Simulation summary

MoS4W in Pc, two-dimensional crystal, 1 layer / GLLB-SC / hole effective mass (harmonic mean over directions) 0.476 m_0
Cd4MgO5 in I-4 / mTASK / hole effective mass (harmonic mean over directions) 0.776 m_0
ZnCdS2 in Pm / PBEsol / hole effective mass (harmonic mean over directions) 0.361 m_0 / E_mix (ref. CdS and ZnS, both R3m) 12.32 meV/atom
CdNi3O7 in R-3 / r2SCAN / hole effective mass (harmonic mean over directions) 6.986 m_0
Ge2Mg2O8Sn in C2/m / r2SCAN (remark: doubtful) / hole effective mass (harmonic mean over directions) 2.902 m_0
Al3Ga3N5P in P1 / PBEsol / hole effective mass (harmonic mean over directions) 1.050 m_0 / median photon energy of the optical transitions 6.486 eV / E_mix (ref. Al6N5P and Ga6N5P, both R3) -3.814 meV/atom
AgInMg2Se4 in Cm / HSE06 (remark: doubtful) / hole effective mass (harmonic mean over directions) 0.500 m_0
STeW in R3m / r²SCAN+D3(BJ) / hole effective mass (harmonic mean over directions) 0.671 m_0
CdAt2 in P-3m1 / HLE16 / hole effective mass (harmonic mean over directions) 0.876 m_0
Cu2S3Zr in C2/m / r²SCAN+D3(BJ)-ATM (remark: doubtful) / hole effective mass (harmonic mean over directions) 1.043 m_0
sperrylite (As2Pt) / TASK / hole effective mass (harmonic mean over directions) 0.195 m_0
RbAgH2Br4 in I222 / TPSS (remark: doubtful) / hole effective mass (harmonic mean over directions) 2.208 m_0